Calculated properties

We ran r2SCAN on ScZrNi2Sn2 (space group R3m) and found that its quadrupole coupling size (Zr) is 1.40 MHz and its highest NQR line (Zr) is 0.419 MHz.
When Na2IrH2F8 (space group C2/m) is calculated with r2SCAN, the quadrupole coupling size (H) is 0.205 MHz and the highest NQR line (H) is 0.154 MHz.
When CuMnTiS4 (space group Imma) is calculated with r2SCAN, the quadrupole coupling size (Mn) is 12.5 MHz, the highest NQR line (Mn) is 3.73 MHz, the field gradient Vzz (Ti) is -1.67 ×10²¹ V/m², the field gradient's asymmetry (Ti) is 0.97, the quadrupole coupling size (Ti) is 9.97 MHz and the highest NQR line (Ti) is 1.92 MHz.
When K3NaTh2Te6 (space group C2/m) is calculated with r2SCAN+rVV10, the quadrupole coupling size (Th) is 575 MHz and the highest NQR line (Th) is 152 MHz.
When Rb2SrCd2O4 (space group C2/m) is calculated with r2SCAN, the quadrupole coupling size (Sr) is 46.2 MHz, the highest NQR line (Sr) is 7.64 MHz, the field gradient Vzz (Cd) is -20.7 ×10²¹ V/m² and the field gradient's asymmetry (Cd) is 0.39.
We ran r2SCAN on BaLaIn2Sn2 (space group P-3m1) and found that its quadrupole coupling size (La) is 20.5 MHz, its highest NQR line (La) is 4.40 MHz, its field gradient Vzz (In) is -2.47 ×10²¹ V/m², its field gradient's asymmetry (In) is 0.00, its quadrupole coupling size (In) is 46.0 MHz and its highest NQR line (In) is 7.67 MHz.
We ran r2SCAN on Sc5Mg2Hf (space group I4/mmm) and found that its quadrupole coupling size (Hf) is 374 MHz and its highest NQR line (Hf) is 80.2 MHz.
We ran r2SCAN+rVV10 on ScHCl2 (space group P6_3/mmc) and found that its quadrupole coupling size (H) is 0.043 MHz, its highest NQR line (H) is 0.032 MHz, its field gradient Vzz (Cl) is 1.65 ×10²¹ V/m², its field gradient's asymmetry (Cl) is 0.00, its quadrupole coupling size (Cl) is 3.26 MHz and its highest NQR line (Cl) is 1.63 MHz.